First-principles data

Within r²SCAN, the (11-20) Li8SiO6 surface in P63cm, No. 185 (terminated by O over 3 Li (out of Li3O) and Li2O2) is found to have a surface energy of 1.06 J/m².